compound, system, functional, remark, activation energy Ea (reference: reactants adsorbed separately) [eV]
the reaction CHCCHCHCHO* + O* → CHCCHCHCO* + OH* on Pt(111), -, rev-vdW-DF2, this method missed its lab check, 1.37
"surface step AlH₃I* + Cu* → AlH₂I* + CuH* on the Al/Cu-terminated (001) surface of η2-CuAl, indexed with axes b < c < a", -, RPBE//rev-vdW-DF2, "the saddle is only one stage's, and another may be higher; DFT didn't follow the whole path", 0.71
surface step Ti(CH₃)Cl₃* + AlH₃* → Ti(CH₃)Cl₂* + AlH₃Cl* on the aluminum-terminated (110) face of Al₃Ti, -, optB88-vdW//rev-vdW-DF2, the same calculation in rev-vdW-DF2 missed its lab check, 0.69
reaction SiCl* + H* → HCl* + Si* on Si-terminated tetragonal WSi2(112) precovered with 14.5 O per nm², A = 1.24 nm², rev-vdW-DF2, "this method missed its lab check on clean surfaces' barriers; the surface itself rearranges; the layer rearranges into a higher form than its reference, and a lower one may exist; the layer rearranges into a lower form than its reference; the layer has a lower arrangement that the search missed; the barrier may be too high, as the path starts above the reactants' lowest state; may include a further rebuilding of the surface", 2.51
surface reaction CHCHCCHCCH* + O* ⟶ CHCHCCHCC* + OH* on the Ir(100) slab, -, rev-vdW-DF2, this method missed its lab check, 1.14
reaction ZrCpCl3* + H* → ZrCpCl2* + HCl* on Al-terminated D023-ZrAl3(110), -, optB88-vdW//rev-vdW-DF2, "the same calculation in rev-vdW-DF2 missed its lab check; the path's real top is probably higher; only an estimate, as no saddle converged", 1.49
reaction Mo(CH2CHCH2)Cp(CO)2* + O* → Mo(cyclo[CCHCHCHCH])(CH2CHCH2)(CO)2* + OH* on Mo(321) precovered with 10.8 O per nm², A = 1.67 nm², r²SCAN+rVV10//rev-vdW-DF2, the same calculation in rev-vdW-DF2 missed its lab check on clean surfaces' barriers; an adsorbed state may be short-lived; it may split as it lands, 1.86
reaction Ti(N(CH3)2)2Cl2* + H* → Ti(N(CH3)2)Cl2* + HN(CH3)2* on Si/Ti-terminated Ti5Si3(0001), -, RPBE//rev-vdW-DF2, "the program warned about an electronic state; the barrier may be far too high, as the path may not begin at the reactant's lowest pose", 2.03
the reaction Al(CH3)3* + RuF5* → Al(CH3)3F* + RuF4* on Al/Ru-terminated RuAl(110), -, optB88-vdW//rev-vdW-DF2, "the same calculation in rev-vdW-DF2 missed its lab check; only an estimate, as no saddle converged", 0.89
reaction Mo((CH3)3CN)2(N(CH3)2)2* + H* → Mo((CH3)3CN)2(N(CH3)2)* + HN(CH3)2* on Si-terminated tetragonal MoSi2(112) precovered with 4.8 H per nm², A = 1.65 nm², optB88-vdW//rev-vdW-DF2, the same calculation in rev-vdW-DF2 missed its lab check on clean surfaces' barriers; the surface itself rearranges, 1.05
RuCl₂(CO)₃* + Zn* → RuCl(CO)₃* + ZnCl* on Ru(0001) predosed to 15.7 Zn per nm², A = 1.59 nm², RPBE//rev-vdW-DF2, it may split as it lands, 0.18
the reaction Hf(NH2)(Cp)* + H* → Hf(NH2)* + CpH* on Hf/N-terminated HfN(100), -, RPBE//rev-vdW-DF2, "close to its periodic image, so may depend on the cell's size; a lower minimum lies just before the saddle; only an estimate, as no saddle converged", 2.24
reaction RhCp(CO)2* + O* → RhCp(CO)* + CO2* on Rh(211) precovered with 7.9 O per nm², A = 1.78 nm², rev-vdW-DF2, "this method missed its lab check on clean surfaces' barriers; the layer rearranges into a higher form than its reference, and a lower one may exist; an adsorbate's ring lies on the surface, and has nearly left its metal; the barrier may be too low, as DFT didn't follow the whole path", 1.41
"reaction of adsorbed N,N'-dimethylacetamidinate with adsorbed H₂O to give adsorbed N,N'-dimethylacetamidine and adsorbed OH on Co(0001)", "HMe-amd: N,N'-dimethylacetamidine, Me-amd: N,N'-dimethylacetamidinate", RPBE//rev-vdW-DF2, -, 0.60
reaction Ni(CH2CHCH2)(Cp)* + H* → Ni(Cp)* + CH3CHCH2* on Ni/Si-terminated NiSi(010) (axes b < a < c), -, optB88-vdW//rev-vdW-DF2, "the same calculation in rev-vdW-DF2 missed its lab check; a lower path, on which other bonds change too, may exist; the barrier may be far too high, as the path may not begin at the reactant's lowest pose; only an estimate, as no saddle converged", 1.03
Ni(CH₂CHCH₂)₂* + H* -> Ni(CH₂CHCH₂)* + CH₃CHCH₂* step on the Al-terminated Ni₂Al₃(101̄1) slab, -, r²SCAN+rVV10//rev-vdW-DF2, "the same calculation in rev-vdW-DF2 missed its lab check; a lower path, on which other bonds change too, may exist; an earlier saddle may be higher", 1.35